Simulation summary

PBEsol + Landauer transport gives N at the Σ19 (116)[1-10] symmetric tilt grain boundary in bcc Mo (interstitial, 3.27 solute atoms per nm²) (remark: the same calculation in r2SCAN missed its lab check on pure metals' clean boundaries; may not be converged; the boundary changed form in its last relaxation) a change in specific resistance relative to the clean grain boundary of 0.125 fΩ m², an areal resistance of 0.945 fΩ m², an average electron reflection coefficient of 54.6 % and an area-normalised Landauer conductance, G/A of 0.5780 ×10¹⁵ S/m².